Relaxed structures from a DFT study of the gas-phase oxidative addition Ir(CH2CHCH2)(CO)3 + N2H4 → Ir(CH2CHCH2)(NH2)2(CO)3

They can include metastable forms and fragments. Learned potentials proposed many of the starting structures.

A free molecule (6 C, 9 H, 1 Ir, 2 N and 3 O atoms, singlet), relaxed in ωB97X-D3(BJ):
21
pbc="F F F"
Ir -1.02 -0.183 -0.25
C 1.027 0.127 -0.74
H 1.509 -0.82 -0.459
H 1.134 0.245 -1.831
C 1.673 1.276 -0.038
H 1.392 2.281 -0.387
C 2.531 1.179 0.984
H 2.947 2.067 1.469
H 2.861 0.202 1.358
C -2.83 -0.924 0.23
O -3.8 -1.451 0.471
C -1.137 1.495 0.728
O -1.173 2.442 1.353
C -1.508 0.499 -1.988
O -1.742 0.894 -3.027
N -0.254 -1.076 1.45
H 0.581 -0.575 1.741
H -0.881 -1.024 2.247
N -0.814 -2.057 -1.086
H -0.173 -2.031 -1.874
H -0.323 -2.564 -0.351
